DFT results

compound, case, functional, remark, result
Co_3 cluster on Ru(0001) with a 1/4 ML (2×2) O overlayer in hcp hollow sites, "lowest-energy structure found, unreacted with the surface", r²SCAN+rVV10, "this method missed its lab check; the program warned about an electronic state; the slab's magnetism may be an artefact; the reference is hcp Co, though this method puts fcc lower", formation energy per metal atom (reference: bulk metal) 0.88 eV
Cu_5 on clean Ge(100)-p(2×2) with buckled dimers, "lowest-energy structure found, unreacted with the surface", r²SCAN+rVV10, this method missed its lab check; may include a change of the surface itself; an atom lies within the surface, formation energy per metal atom (reference: bulk metal) 0.74 eV; binding energy per atom relative to free atoms (positive = bound) 3.40 eV; reaction energy for dissociation into adsorbed fragments of 3 and 2 atoms 0.14 eV
"Pd_5/W2N(001), tetragonal β-Mo2N prototype, unterminated", "lowest-energy structure found, unreacted with the surface", RPBE, "the same calculation in r2SCAN+rVV10 missed its lab check; this method wrongly makes the bulk metal magnetic; the surface is metastable, as it has a lower form", formation energy per metal atom (reference: bulk metal) -0.52 eV
"a 6-atom W cluster on Si(111), with one CH3 on each top Si atom", "lowest form found, unreacted with the surface", rev-vdW-DF2, the same calculation in r2SCAN+rVV10 missed its lab check, formation energy per metal atom (reference: bulk metal) 3.63 eV; binding energy per atom relative to free atoms (positive = bound) 5.11 eV
Ru_4 cluster adsorbed on Ti(0001), "lowest-energy structure found, unreacted with the surface", DFT-PBEsol, the same calculation in r2SCAN+rVV10 missed its lab check; the program warned about an electronic state; the slab's magnetism may be an artefact, formation energy per metal atom (reference: bulk metal) -0.13 eV; binding energy per atom relative to free atoms (positive = bound) 7.89 eV; reaction energy for dissociation into adsorbed fragments of 2 and 2 atoms 0.03 eV
cluster of 6 Ti atoms on freestanding single-layer MoS2 with one S vacancy per 16 top-layer S sites, "lowest-energy structure found, unreacted with the surface", rev-vdW-DF2, the same calculation in r2SCAN+rVV10 missed its lab check; rests on an intact structure that is metastable against reacting with the surface; the flat form isn't level, formation energy per metal atom (reference: bulk metal) 1.02 eV; binding energy per atom relative to free atoms (positive = bound) 4.36 eV
a 2-atom Co cluster on α-cristobalite SiO2(101) with 4.9 Si-CH3 per nm², "lowest form found, unreacted with the surface", r²SCAN+rVV10, "this method missed its lab check; rests on an intact structure that is metastable against reacting with the surface; the reference is hcp Co, though this method puts fcc lower", formation energy per metal atom (reference: bulk metal) 3.42 eV
adsorbed molybdenum cluster of 4 atoms on single-layer MoTe2, "lowest-energy structure found, unreacted with the surface", rev-vdW-DF2, the same calculation in r2SCAN+rVV10 missed its lab check, formation energy per metal atom (reference: bulk metal) 3.08 eV; binding energy per atom relative to free atoms (positive = bound) 3.68 eV
adsorbed rhenium cluster of 6 atoms on single-layer WSe2, "lowest-energy structure found, unreacted with the surface", r²SCAN+rVV10, this method missed its lab check, formation energy per metal atom (reference: bulk metal) 3.44 eV; binding energy per atom relative to free atoms (positive = bound) 4.52 eV
Ru_6/β-Mo2N(001) (bare surface), "lowest-energy structure found, unreacted with the surface", RPBE, "the same calculation in r2SCAN+rVV10 missed its lab check; a larger cell may hold a lower, longer shape", formation energy per metal atom (reference: bulk metal) 1.15 eV; binding energy per atom relative to free atoms (positive = bound) 4.83 eV
5-atom Co cluster on TiN(111) capped by 1 ML O occupying the N sites of the following layer, "lowest-energy structure found, unreacted with the surface", r²SCAN+rVV10, "this method missed its lab check; an idealized termination; the reference is hcp Co, though this method puts fcc lower", formation energy per metal atom (reference: bulk metal) 1.84 eV
Co_2 cluster adsorbed on Cu(100), "lowest-energy structure found, unreacted with the surface", r²SCAN+rVV10, "this method missed its lab check; the reference is hcp Co, though this method puts fcc lower", formation energy per metal atom (reference: bulk metal) 1.27 eV
Co_n cluster (n = 3) adsorbed on a 1T-phase HfS2 monolayer, "lowest-energy structure found, unreacted with the surface", r²SCAN+rVV10, "this method missed its lab check; rests on an intact structure that is metastable against reacting with the surface; the reference is hcp Co, though this method puts fcc lower", formation energy per metal atom (reference: bulk metal) 1.50 eV
Cu_4 cluster on the clean InP(110) surface, "lowest-energy structure found, unreacted with the surface", rev-vdW-DF2, the same calculation in r2SCAN+rVV10 missed its lab check; an atom lies within the surface; rests on an intact structure that is metastable against reacting with the surface, formation energy per metal atom (reference: bulk metal) 0.71 eV; binding energy per atom relative to free atoms (positive = bound) 2.89 eV; reaction energy for dissociation into adsorbed fragments of 2 and 2 atoms 0.27 eV
Ru_4 cluster adsorbed on Pt(111), "lowest-energy structure found, unreacted with the surface", r²SCAN+rVV10, this method missed its lab check; the program warned about an electronic state, formation energy per metal atom (reference: bulk metal) 1.44 eV; binding energy per atom relative to free atoms (positive = bound) 5.23 eV; reaction energy for dissociation into adsorbed fragments of 2 and 2 atoms 1.21 eV
Co_2 cluster on the clean TaC(100) surface, "lowest-energy structure found, unreacted with the surface", r²SCAN+rVV10, "this method missed its lab check; its magnetic state differs between methods; the reference is hcp Co, though this method puts fcc lower", formation energy per metal atom (reference: bulk metal) 1.29 eV
Co_2 cluster adsorbed on Ta(110), "lowest-energy structure found, unreacted with the surface", r²SCAN+rVV10, "this method missed its lab check; its magnetic state differs between methods; the reference is hcp Co, though this method puts fcc lower", formation energy per metal atom (reference: bulk metal) 0.25 eV
Co_n cluster (n = 4) adsorbed on a 1T-phase PtSe2 monolayer, "lowest-energy structure found, unreacted with the surface", r²SCAN+rVV10, "this method missed its lab check; rests on an intact structure that is metastable against reacting with the surface; the heaped form may be barely stable, or a saddle; the reference is hcp Co, though this method puts fcc lower", formation energy per metal atom (reference: bulk metal) 2.06 eV
2-atom Co cluster on θ-TaN(0001) with a full layer of NH in the sites of the next N, "lowest-energy structure found, unreacted with the surface", r²SCAN+rVV10, "this method missed its lab check; rests on an intact structure that is metastable against reacting with the surface; the program warned about an electronic state; the slab's magnetism may be an artefact; an idealized termination; the reference is hcp Co, though this method puts fcc lower", formation energy per metal atom (reference: bulk metal) 2.32 eV
Ir_6 cluster on the clean RuO2(110) surface, "lowest-energy structure found, unreacted with the surface", RPBE, the same calculation in r2SCAN+rVV10 missed its lab check; the slab's magnetism may be an artefact, formation energy per metal atom (reference: bulk metal) 1.51 eV; binding energy per atom relative to free atoms (positive = bound) 5.02 eV; reaction energy for dissociation into adsorbed fragments of 3 and 3 atoms 4.39 eV
m-HfO2(-111)-supported Mo_4 cluster (bare support), "lowest-energy structure found, unreacted with the surface", rev-vdW-DF2, the same calculation in r2SCAN+rVV10 missed its lab check, formation energy per metal atom (reference: bulk metal) 2.51 eV; binding energy per atom relative to free atoms (positive = bound) 4.25 eV; reaction energy for dissociation into adsorbed fragments of 2 and 2 atoms 2.77 eV
Co_5 cluster adsorbed on Ir(111), "lowest-energy structure found, unreacted with the surface", r²SCAN+rVV10, "this method missed its lab check; the reference is hcp Co, though this method puts fcc lower", formation energy per metal atom (reference: bulk metal) 0.49 eV
a 6-atom Co cluster on bare TiC(100), "lowest form found, unreacted with the surface", r²SCAN+rVV10, "this method missed its lab check; the reference is hcp Co, though this method puts fcc lower", formation energy per metal atom (reference: bulk metal) 0.96 eV
3-atom iridium cluster supported on β-Si3N4(10-10) bearing 4.5 NH2 and 4.5 NH per square nanometre, "lowest-energy structure found, unreacted with the surface", r²SCAN+rVV10, this method missed its lab check; may include a change of the surface itself; rests on an intact structure that is metastable against reacting with the surface, formation energy per metal atom (reference: bulk metal) 3.43 eV; binding energy per atom relative to free atoms (positive = bound) 4.15 eV